| crystal | space group | case | functional | remark | result |
|---|---|---|---|---|---|
| L12 ScPd$_{3}$ | - | single-crystalline, (111) top surface, in-plane current with I ⟂ [10$\bar{1}$], specularity parameter p = 0 at all surfaces | r2SCAN + a Boltzmann size-effect model | not checked against measurements; its bulk resistivity comes from a calculation that missed its lab check | thin-film resistivity at 295 K and 5 nm thickness 30.7 μΩ cm; thin-film resistivity at 295 K and 10 nm thickness 21.7 μΩ cm; thin-film resistivity at 295 K and 20 nm thickness 16.5 μΩ cm |
| SrAg$_{2}$Ge$_{2}$ | I4/mmm, no. 139 | monocrystalline with (111) top facet, current flow along [1$\bar{1}$0], zero surface specularity | r2SCAN + a Boltzmann size-effect model | not checked against measurements; its bulk resistivity comes from a calculation that missed its lab check | thin-film resistivity at 295 K and 5 nm thickness 33.0 μΩ cm; thin-film resistivity at 295 K and 10 nm thickness 24.3 μΩ cm; thin-film resistivity at 295 K and 20 nm thickness 19.7 μΩ cm |
| L12 ZrIr$_{3}$ | - | grain-boundary-free, perfectly rough surfaces (p = 0), orientationally averaged | PBEsol + a Boltzmann size-effect model | not checked against measurements; its bulk resistivity comes from a calculation that missed its lab check | thin-film resistivity at 295 K and 5 nm thickness 17.9 μΩ cm; thin-film resistivity at 295 K and 10 nm thickness 14.0 μΩ cm; thin-film resistivity at 295 K and 20 nm thickness 11.9 μΩ cm; thin-film resistivity at 295 K and 50 nm thickness 10.6 μΩ cm |
| ZrCo2Si2 | I4/mmm | (001) top surface, current in that plane and perpendicular to [100], single crystal with fully diffuse surfaces | r2SCAN + a Boltzmann size-effect model | not checked against measurements; its bulk resistivity comes from a calculation that missed its lab check | thin-film resistivity at 295 K and 5 nm thickness 35.6 μΩ cm; thin-film resistivity at 295 K and 10 nm thickness 27.4 μΩ cm; thin-film resistivity at 295 K and 20 nm thickness 22.4 μΩ cm |
| LuRh3B2 | P6/mmm | averaged over orientations, single crystal with fully diffuse surfaces | PBEsol + a Boltzmann size-effect model | not checked against measurements; its bulk resistivity comes from a calculation that missed its lab check | thin-film resistivity at 295 K and 5 nm thickness 89.5 μΩ cm; thin-film resistivity at 295 K and 10 nm thickness 73.9 μΩ cm; thin-film resistivity at 295 K and 20 nm thickness 66.0 μΩ cm; thin-film resistivity at 295 K and 50 nm thickness 61.5 μΩ cm |
| D022-TiGa$_{3}$ | - | single-crystalline, (100) top surface, in-plane current with I ⟂ [010], specularity parameter p = 0 at all surfaces | r2SCAN + a Boltzmann size-effect model | not checked against measurements; its bulk resistivity comes from a calculation that missed its lab check | thin-film resistivity at 295 K and 5 nm thickness 25.4 μΩ cm; thin-film resistivity at 295 K and 10 nm thickness 19.3 μΩ cm; thin-film resistivity at 295 K and 20 nm thickness 16.0 μΩ cm |
| vanadium aluminium carbide MAX phase | - | monocrystalline with (10$\bar{1}$1) top facet, current flow along [$\bar{1}$2$\bar{1}$0], zero surface specularity | r2SCAN + a Boltzmann size-effect model | not checked against measurements; its bulk resistivity comes from a calculation that missed its lab check | thin-film resistivity at 295 K and 5 nm thickness 22.5 μΩ cm; thin-film resistivity at 295 K and 10 nm thickness 18.4 μΩ cm; thin-film resistivity at 295 K and 20 nm thickness 16.1 μΩ cm |
| α-ThSi2-type lanthanum disilicide | I4$_{1}$/amd, no. 141 | monocrystalline with (100) top facet, current flow along [010], zero surface specularity | r2SCAN + a Boltzmann size-effect model | not checked against measurements; its bulk resistivity comes from a calculation that missed its lab check | thin-film resistivity at 295 K and 5 nm thickness 34.7 μΩ cm; thin-film resistivity at 295 K and 10 nm thickness 28.3 μΩ cm; thin-film resistivity at 295 K and 20 nm thickness 25.1 μΩ cm |
| HfCo$_{2}$Si$_{2}$ | I4/mmm, no. 139 | grain-boundary-free, perfectly rough surfaces (p = 0), orientationally averaged | r2SCAN + a Boltzmann size-effect model | not checked against measurements; its bulk resistivity comes from a calculation that missed its lab check | thin-film resistivity at 295 K and 5 nm thickness 28.6 μΩ cm; thin-film resistivity at 295 K and 10 nm thickness 21.6 μΩ cm; thin-film resistivity at 295 K and 20 nm thickness 17.9 μΩ cm; thin-film resistivity at 295 K and 50 nm thickness 15.6 μΩ cm |
| hcp Re | P63/mmc | averaged over orientations, single crystal with fully diffuse surfaces | RPBE + a Boltzmann size-effect model | the lattice has imaginary phonons at 295 K in one or more functionals | thin-film resistivity at 295 K and 5 nm thickness 21.7 μΩ cm; thin-film resistivity at 295 K and 10 nm thickness 18.3 μΩ cm; thin-film resistivity at 295 K and 20 nm thickness 16.6 μΩ cm; thin-film resistivity at 295 K and 50 nm thickness 15.6 μΩ cm |
| face-centered cubic elemental lithium | - | monocrystalline with (110) top facet, current flow along [1$\bar{1}$0], zero surface specularity | r2SCAN + a Boltzmann size-effect model | - | thin-film resistivity at 295 K and 5 nm thickness 20.7 μΩ cm; thin-film resistivity at 295 K and 10 nm thickness 14.8 μΩ cm; thin-film resistivity at 295 K and 20 nm thickness 11.7 μΩ cm |
| Heusler Ni$_{2}$TaAl | - | single-crystalline, (110) top surface, in-plane current with I ⟂ [1$\bar{1}$0], specularity parameter p = 0 at all surfaces | RPBE + a Boltzmann size-effect model | not checked against measurements; its bulk resistivity comes from a calculation that missed its lab check; the lattice has imaginary phonons at 295 K in one or more functionals | thin-film resistivity at 295 K and 5 nm thickness 70.5 μΩ cm; thin-film resistivity at 295 K and 10 nm thickness 66.1 μΩ cm; thin-film resistivity at 295 K and 20 nm thickness 64.0 μΩ cm |
| CaNi2P2 | I4/mmm | (111) top surface, current along [1-10], single crystal with fully diffuse surfaces | r2SCAN + a Boltzmann size-effect model | not checked against measurements; its bulk resistivity comes from a calculation that missed its lab check | thin-film resistivity at 295 K and 5 nm thickness 31.2 μΩ cm; thin-film resistivity at 295 K and 10 nm thickness 24.7 μΩ cm; thin-film resistivity at 295 K and 20 nm thickness 21.2 μΩ cm |
| CaNi$_{2}$Si | P6$_{3}$/mmc, no. 194 | monocrystalline with (10$\bar{1}$1) top facet, current flow along [$\bar{1}$2$\bar{1}$0], zero surface specularity | r2SCAN + a Boltzmann size-effect model | not checked against measurements; its bulk resistivity comes from a calculation that missed its lab check | thin-film resistivity at 295 K and 5 nm thickness 16.3 μΩ cm; thin-film resistivity at 295 K and 10 nm thickness 12.3 μΩ cm; thin-film resistivity at 295 K and 20 nm thickness 10.3 μΩ cm |
| titanium carbosilicide MAX phase | - | monocrystalline with (10$\bar{1}$0) top facet, current flow along [$\bar{1}$2$\bar{1}$0], zero surface specularity | r2SCAN + a Boltzmann size-effect model | not checked against measurements; its bulk resistivity comes from a calculation that missed its lab check | thin-film resistivity at 295 K and 5 nm thickness 33.4 μΩ cm; thin-film resistivity at 295 K and 10 nm thickness 25.8 μΩ cm; thin-film resistivity at 295 K and 20 nm thickness 21.4 μΩ cm |
| Heusler LuCu2In | Fm-3m | (001) top surface, current in that plane and perpendicular to [110], single crystal with fully diffuse surfaces | r2SCAN + a Boltzmann size-effect model | not checked against measurements; its bulk resistivity comes from a calculation that missed its lab check | thin-film resistivity at 295 K and 5 nm thickness 24.5 μΩ cm; thin-film resistivity at 295 K and 10 nm thickness 19.4 μΩ cm; thin-film resistivity at 295 K and 20 nm thickness 16.6 μΩ cm |
| WRh3 | P63/mmc | (11-20) top surface, current in that plane and perpendicular to [0001], single crystal with fully diffuse surfaces | r2SCAN + a Boltzmann size-effect model | not checked against measurements; its bulk resistivity comes from a calculation that missed its lab check | thin-film resistivity at 295 K and 5 nm thickness 35.6 μΩ cm; thin-film resistivity at 295 K and 10 nm thickness 29.6 μΩ cm; thin-film resistivity at 295 K and 20 nm thickness 26.2 μΩ cm |
| B2 ruthenium monoaluminide | Pm$\bar{3}$m, no. 221 | single-crystalline, (110) top surface, in-plane current with I ⟂ [001], specularity parameter p = 0 at all surfaces | r2SCAN + a Boltzmann size-effect model | not checked against measurements; its bulk resistivity comes from a calculation that missed its lab check | thin-film resistivity at 295 K and 5 nm thickness 14.2 μΩ cm; thin-film resistivity at 295 K and 10 nm thickness 10.4 μΩ cm; thin-film resistivity at 295 K and 20 nm thickness 8.48 μΩ cm |
| LaPd2Si2 | I4/mmm | (101) top surface, current in that plane and perpendicular to [010], single crystal with fully diffuse surfaces | r2SCAN + a Boltzmann size-effect model | not checked against measurements; its bulk resistivity comes from a calculation that missed its lab check | thin-film resistivity at 295 K and 5 nm thickness 21.4 μΩ cm; thin-film resistivity at 295 K and 10 nm thickness 17.1 μΩ cm; thin-film resistivity at 295 K and 20 nm thickness 14.9 μΩ cm |
| LiNi2Si | Fm-3m | (111) top surface, current in that plane and perpendicular to [10-1], single crystal with fully diffuse surfaces | r2SCAN + a Boltzmann size-effect model | not checked against measurements; its bulk resistivity comes from a calculation that missed its lab check | thin-film resistivity at 295 K and 5 nm thickness 13.2 μΩ cm; thin-film resistivity at 295 K and 10 nm thickness 9.89 μΩ cm; thin-film resistivity at 295 K and 20 nm thickness 8.08 μΩ cm |
| C40 tantalum disilicide | - | grain-boundary-free, perfectly rough surfaces (p = 0), orientationally averaged | RPBE + a Boltzmann size-effect model | not checked against measurements; its bulk resistivity comes from a calculation that missed its lab check | thin-film resistivity at 295 K and 5 nm thickness 57.9 μΩ cm; thin-film resistivity at 295 K and 10 nm thickness 47.1 μΩ cm; thin-film resistivity at 295 K and 20 nm thickness 41.4 μΩ cm; thin-film resistivity at 295 K and 50 nm thickness 38.1 μΩ cm |
| MnP-type palladium monosilicide | - | single-crystalline, (100) top surface, in-plane current with I ⟂ [010], specularity parameter p = 0 at all surfaces | r2SCAN + a Boltzmann size-effect model | not checked against measurements; its bulk resistivity comes from a calculation that missed its lab check | thin-film resistivity at 295 K and 5 nm thickness 26.3 μΩ cm; thin-film resistivity at 295 K and 10 nm thickness 21.8 μΩ cm; thin-film resistivity at 295 K and 20 nm thickness 19.3 μΩ cm |
| MgIn3 | Pm-3m | (111) top surface, current along [10-1], single crystal with fully diffuse surfaces | r2SCAN + a Boltzmann size-effect model | not checked against measurements; its bulk resistivity comes from a calculation that missed its lab check | thin-film resistivity at 295 K and 5 nm thickness 16.1 μΩ cm; thin-film resistivity at 295 K and 10 nm thickness 12.3 μΩ cm; thin-film resistivity at 295 K and 20 nm thickness 10.2 μΩ cm |
| LiPt$_{7}$ | Fm$\bar{3}$m, no. 225 | grain-boundary-free, perfectly rough surfaces (p = 0), orientationally averaged | PBEsol + a Boltzmann size-effect model | not checked against measurements; its bulk resistivity comes from a calculation that missed its lab check | thin-film resistivity at 295 K and 5 nm thickness 14.6 μΩ cm; thin-film resistivity at 295 K and 10 nm thickness 11.9 μΩ cm; thin-film resistivity at 295 K and 20 nm thickness 10.5 μΩ cm; thin-film resistivity at 295 K and 50 nm thickness 9.70 μΩ cm |
| full-Heusler LiRhGa$_{2}$ | - | grain-boundary-free, perfectly rough surfaces (p = 0), orientationally averaged | RPBE + a Boltzmann size-effect model | not checked against measurements; its bulk resistivity comes from a calculation that missed its lab check | thin-film resistivity at 295 K and 5 nm thickness 29.1 μΩ cm; thin-film resistivity at 295 K and 10 nm thickness 25.1 μΩ cm; thin-film resistivity at 295 K and 20 nm thickness 23.1 μΩ cm; thin-film resistivity at 295 K and 50 nm thickness 22.0 μΩ cm |
| Al3Ir | P63/mmc | (10-11) top surface, current along [-12-10], single crystal with fully diffuse surfaces | r2SCAN + a Boltzmann size-effect model | not checked against measurements; its bulk resistivity comes from a calculation that missed its lab check; the lattice has imaginary phonons at 295 K in one or more functionals | thin-film resistivity at 295 K and 5 nm thickness 65.7 μΩ cm; thin-film resistivity at 295 K and 10 nm thickness 47.1 μΩ cm; thin-film resistivity at 295 K and 20 nm thickness 36.1 μΩ cm |
| hexagonal ReB2 | P63/mmc | (10-11) top surface, current along [-12-10], single crystal with fully diffuse surfaces | r2SCAN + a Boltzmann size-effect model | not checked against measurements; its bulk resistivity comes from a calculation that missed its lab check | thin-film resistivity at 295 K and 5 nm thickness 30.8 μΩ cm; thin-film resistivity at 295 K and 10 nm thickness 21.8 μΩ cm; thin-film resistivity at 295 K and 20 nm thickness 17.0 μΩ cm |
| B2 ScAg | - | grain-boundary-free, perfectly rough surfaces (p = 0), orientationally averaged | RPBE + a Boltzmann size-effect model | not checked against measurements; its bulk resistivity comes from a calculation that missed its lab check | thin-film resistivity at 295 K and 5 nm thickness 29.5 μΩ cm; thin-film resistivity at 295 K and 10 nm thickness 23.7 μΩ cm; thin-film resistivity at 295 K and 20 nm thickness 20.8 μΩ cm; thin-film resistivity at 295 K and 50 nm thickness 19.3 μΩ cm |
| lutetium monosilicide (LuSi) | Cmcm, no. 63 | monocrystalline with (100) top facet, current flow along [001], zero surface specularity | r2SCAN + a Boltzmann size-effect model | not checked against measurements; its bulk resistivity comes from a calculation that missed its lab check | thin-film resistivity at 295 K and 5 nm thickness 12.3 μΩ cm; thin-film resistivity at 295 K and 10 nm thickness 10.7 μΩ cm; thin-film resistivity at 295 K and 20 nm thickness 9.92 μΩ cm |
| B20 cobalt monosilicide | P2$_{1}$3, no. 198 | grain-boundary-free, perfectly rough surfaces (p = 0), orientationally averaged | RPBE + a Boltzmann size-effect model | not checked against measurements; its bulk resistivity comes from a calculation that missed its lab check; leaves out conduction by topological surface states | thin-film resistivity at 295 K and 5 nm thickness 192 μΩ cm; thin-film resistivity at 295 K and 10 nm thickness 140 μΩ cm; thin-film resistivity at 295 K and 20 nm thickness 108 μΩ cm; thin-film resistivity at 295 K and 50 nm thickness 85.7 μΩ cm |
| L12 NbRh$_{3}$ | - | single-crystalline, (001) top surface, in-plane current with I ⟂ [100], specularity parameter p = 0 at all surfaces | r2SCAN + a Boltzmann size-effect model | not checked against measurements; its bulk resistivity comes from a calculation that missed its lab check | thin-film resistivity at 295 K and 5 nm thickness 17.7 μΩ cm; thin-film resistivity at 295 K and 10 nm thickness 13.2 μΩ cm; thin-film resistivity at 295 K and 20 nm thickness 10.8 μΩ cm |
| PdBi | P63/mmc | (10-10) top surface, current along [-12-10], single crystal with fully diffuse surfaces | r2SCAN + a Boltzmann size-effect model | not checked against measurements; its bulk resistivity comes from a calculation that missed its lab check | thin-film resistivity at 295 K and 5 nm thickness 17.8 μΩ cm; thin-film resistivity at 295 K and 10 nm thickness 14.5 μΩ cm; thin-film resistivity at 295 K and 20 nm thickness 12.6 μΩ cm |